compound & symmetry & case & functional & remark & result \\
\hline
Au9CuIn2 & P4/mmm & Ag substituting for Au (site 4 of 4), 1 in 18 & AM05 & - & near-Fermi-level density of states (DOS, window half-width ≈ 0.4 eV) 0.314 states/eV per atom \\
MnFe2Ni & P-6m2 & - & PET-OMat-S (machine-learned potential) & - & polycrystalline shear modulus in the Voigt-Reuss-Hill approximation 107.0 GPa; Young's modulus E in the Hill approximation 255.5 GPa; second-order elastic constant C11 305.7 GPa; second-order elastic constant C12 89.07 GPa; second-order elastic constant C13 38.54 GPa; second-order elastic constant C33 310.6 GPa \\
NbNi4Al5 & P4/mmm & (101) surface, 8.4 Å film & PBEsol & - & surface energy 2.5 J/m^2 \\
tetragonal scheelite BVO & - & Co substituting for Bi, site fraction 1/4 & r2SCAN & - & a-axis length 5.034 Å; c lattice constant 11.80 Å; average distance from the impurity site to the 8 nearest atoms 2.432 Å; relative change in volume per atom -1.931 % \\
Ga7AlP4As4 & No. 160 & neutral antisite As on the P sublattice (site 2 of 4), 48-site supercell & r2SCAN & - & average outward displacement of the defect's nearest neighbors 0.062 Å; greatest distance moved by any host atom 0.067 Å \\
Mn2Pd6Ag & No. 12 & (001) slab, 7.8-Å-thick slab & PBEsol & not the ground state & near-Fermi-level density of states (DOS, window half-width ≈ 0.2 eV) 0.805 states/eV per atom; electron spin polarization in an energy window around EF -7.63 %; largest local magnetic moment (spin contribution) 4.009 Bohr magnetons \\
InGa2TeSe2 & No. 8 & - & r2SCAN+D3(BJ) & - & calculated minimum direct band gap 0.922 eV \\
NaAuGe & No. 44 & neutral missing Ge atom, 24-atom simulation cell, with respect to the elemental phases & PBEsol & - & formation energy 1.5 eV \\
MgScPdNi & No. 216 & neutral missing Mg atom, 32-atom simulation cell, with respect to the elemental phases & PBEsol & - & formation energy 2.4 eV \\
CsK2OsO4 & No. 119 & (100) slab, 16.0-Å-thick slab & r2SCAN & - & EA 3.1 eV \\
Hf2TaMoSi2 & Pmn21 & neutral Si vacancy (next to 5 Hf, 1 Mo and 3 Ta), 24-atom cell, from the pure elements & MACE-MPA-0 (machine-learned potential) & - & formation energy 3.7 eV \\
AgSnCrSe3 & No. 63 & - & r2SCAN & - & a-axis length 3.774 Å; unit-cell parameter b 14.62 Å; c lattice constant 10.29 Å; density ρ 6.031 g/cc; avg. NN distance rNN 2.582 Å; shortest nearest-neighbor distance 2.534 Å \\
BaSrAg2Zn2 & P-3m1 & - & PBEsol & without LO-TO splitting & ω_max(Γ) 149 cm^-1 \\
TiTaO4 & No. 13 & (001) slab, 5.0-Å-thick slab & r2SCAN+SOC & - & largest local magnetic moment (spin contribution) 0.506 Bohr magnetons; largest orbital moment magnitude on any atom 0.052 Bohr magnetons \\
ScHCl & No. 166 & Bi substituting for Sc, site fraction 1/8 & HSE06+D3(BJ) & - & substitutional energy 4.6 eV \\
Sb2STe2 & No. 8 & neutral missing S atom (6-fold site), 30-site supercell & r2SCAN+D3(BJ) & - & calculated widest DOS gap near the Fermi level EF 0.223 eV; calculated energy gap between occupied and unoccupied states 0.223 eV \\
GdTaO4 & P2/c & Cd substituting for Gd, 1 in 4 & PET-OMat-S (machine-learned potential) & - & substitutional energy 7.7 eV \\
Ga2Al2BAs5 & No. 8 & neutral antisite Al on the As sublattice (site 4 of 5), 30-atom simulation cell, with respect to the elemental phases & HSE06 & doubtful: it includes the strain energy of another functional's geometry & formation energy 3.2 eV \\
V5Cr3 & - & (110) film, about 8 Å thick, with Mo for the outermost Cr & MS1 & - & work function Φ 4.9 eV \\
MnCo2CuN & P2/m & Ni substituting for Cu, 1 in 6 & r2SCAN & - & near-Fermi-level density of states (DOS, window half-width ≈ 0.4 eV) 0.557 states/eV per atom; electron spin polarization in an energy window around EF -54.73 %; total spin magnetic moment of the cell 40.41 Bohr magnetons; largest local magnetic moment (spin contribution) 3.246 Bohr magnetons \\
Mn3Ga & No. 11 & Al substituting for Ga, site fraction 1/8 & r2SCAN & - & near-Fermi-level density of states (DOS, window half-width ≈ 0.4 eV) 0.667 states/eV per atom; largest local magnetic moment (spin contribution) 3.863 Bohr magnetons \\
Au3Ag2 & No. 139 & (110) slab, 6.1-Å-thick slab & EAM (force field) & - & surface energy 1.0 J/m^2 \\
Cd3HgS3Se & No. 8 & (010) slab, 10.4-Å-thick slab & PBEsol & - & surface energy 0.3 J/m^2 \\
alpha-chromium metal & - & (311) slab, 6.4-Å-thick slab & LDA & - & near-Fermi-level density of states (DOS, window half-width ≈ 0.2 eV) 1.156 states/eV per atom \\